GaAl5P5As in Cm by GFN1-xTB (tight binding) => bulk modulus B_0 69 GPa
Mg4SnSi3N8 in P3m1 by MACE-MPA-0 (machine-learned potential) => bulk modulus B_0 129 GPa